Computed values

Mn₂Al (I4/mmm), treated as non-magnetic; r2SCAN+rVV10; calculated density: 6.75 g/cc; atomisation energy per atom: 3.56 eV per atom; total DOS at the Fermi energy: 0.935 per eV per atom
Zr₈N₅ (R3̄m); r²SCAN; calculated density: 6.83 g/cc; atomisation energy per atom: 6.87 eV per atom; total DOS at the Fermi energy: 0.53 per eV per atom
pyrochlore La₂Ir₂O₇; GGA-PBEsol; calculated density: 9.07 g/cc; decomposition energy ΔEd (compound minus competing phases): 21 meV/atom; total DOS at the Fermi energy: 0.51 per eV per atom
K₃Au₃Sb₂ (R3̄m); r²SCAN; calculated density: 6.46 g/cc; decomposition energy ΔEd (compound minus competing phases): -29 meV/atom; atomisation energy per atom: 2.79 eV per atom
cubic cadmium selenide (F4̄3m); r2SCAN+rVV10; calculated density: 5.60 g/cc; decomposition energy ΔEd (compound minus competing phases): -376 meV/atom; atomisation energy per atom: 2.74 eV per atom; vs observed: density 5.7 g/cm³ (zincblende, 300 K); CdSe (P63mc): cohesive energy 484 kJ/mol (heats of formation)
Tb₃CuGeSe₇ (P6₃); HSE; calculated density: 6.90 g/cc; decomposition energy ΔEd (compound minus competing phases): -4 meV/atom; vs observed: density 6.985 g/cm³ (hexagonal, calculated from X-ray cell)
Cu4HfTe4 (I-42m); r²SCAN; calculated density: 7.06 g/cc; decomposition energy ΔEd (compound minus competing phases): 36 meV/atom; atomisation energy per atom: 3.81 eV per atom
wurtzite AlN (P63mc); r²SCAN; calculated density: 3.27 g/cc; decomposition energy ΔEd (compound minus competing phases): -1623 meV/atom; atomisation energy per atom: 5.82 eV per atom; vs observed: density 3.26 g/cm³ (wurtzite, 300 K), cohesive energy 5.835 eV per atom (wurtzite)
AgCuHgSnTe₄ (I4̄); r2SCAN+rVV10; calculated density: 6.60 g/cc; decomposition energy ΔEd (compound minus competing phases): 9 meV/atom; atomisation energy per atom: 2.82 eV per atom
Sr₇Ti₆Ir₂MoO₂₄ (P1); r²SCAN; calculated density: 6.09 g/cc; decomposition energy ΔEd (compound minus competing phases): 138 meV/atom; atomisation energy per atom: 6.16 eV per atom
Ti₃Te₄ (C2/m); r²SCAN; calculated density: 6.09 g/cc; decomposition energy ΔEd (compound minus competing phases): -27 meV/atom; atomisation energy per atom: 4.17 eV per atom; total DOS at the Fermi energy: 0.63 per eV per atom
Nd₃HoO₆ (R3̄); HSE; calculated density: 6.98 g/cc; decomposition energy ΔEd (compound minus competing phases): -3 meV/atom
Li₃Au (Fm3̄m); r2SCAN+rVV10; calculated density: 5.99 g/cc; decomposition energy ΔEd (compound minus competing phases): -7 meV/atom; atomisation energy per atom: 2.52 eV per atom; total DOS at the Fermi energy: 0.30 per eV per atom
triclinic gadolinium pyrosilicate; r²SCAN; calculated density: 5.91 g/cc; decomposition energy ΔEd (compound minus competing phases): -24 meV/atom; atomisation energy per atom: 6.83 eV per atom; vs observed: density 5820 kg/m³ (293 K)
Sc₁₁Ga₂₀ReO₄₈ (F222); r²SCAN; calculated density: 5.56 g/cc; decomposition energy ΔEd (compound minus competing phases): 87 meV/atom; atomisation energy per atom: 5.65 eV per atom
Mg₄Al₃Os(HPO₄)₄(PO₄)₄·8H₂O (P1); r²SCAN; calculated density: 2.85 g/cc; decomposition energy ΔEd (compound minus competing phases): 42 meV/atom; atomisation energy per atom: 4.81 eV per atom